Computed values

C6 Ga4 In3 Tl1 [Pm] was studied in DFT-PBEsol, where its theoretical band-gap energy equals 0.00 eV.
Within DFT (r2SCAN), Co2Ni3Al3 [Amm2] is found to have a theoretical band-gap energy of 0.00 eV.
Within r²SCAN+D3(BJ)-ATM, a (100) slab of strontium selenite (SrSeO$_{3}$) [Pnma] (12.5 Å film) is found to have a theoretical band-gap energy of 4.15 eV.
Nb2 S1 (100) [C2/m] (13.6 Å film) was studied in DFT (r2SCAN), where its theoretical band-gap energy equals 0.00 eV.
The (0001) surface of α-Ga2O3 [R-3c] (4.5 Å film) was studied in HSE06@PBE, where its theoretical band-gap energy equals 4.01 eV. In experiments on bulk Ga2O3 (α, corundum, R-3c), the band gap is 5.1 eV.
A film, in (100) orientation, of Mo4 Zr1 (about 7 Å thick ({210} on the underlying cubic axes), with Cr for the outermost Mo) was studied in HSE12s+SOC, where its theoretical band-gap energy equals 0.00 eV.
Within HISS, As1 Hf1 P1 (100) [P4/nmm] (10.7 Å film) is found to have a theoretical band-gap energy of 0.00 eV.
Within hybrid DFT (HSE06), Mo1 V11 [Immm] is found to have a theoretical band-gap energy of 0.00 eV.
Within HISS+SOC, the (010) surface of Ag2CdSiSeTe3 [Cm] (17.5 Å film) is found to have a theoretical band-gap energy of 1.61 eV.
Within HSE12s, Al2 As4 Ba2 Sr1 [C2/m] is found to have a theoretical band-gap energy of 0.75 eV.
Within hybrid DFT (HSE06), As1 Ni3 S1 (010) [Pmc2$_{1}$] (12.9 Å film) is found to have a theoretical band-gap energy of 0.00 eV.
Within HSE12, a sheet of Ti2Pt3Se10 [C2/m] (2 layers) is found to have a theoretical band-gap energy of 0.97 eV.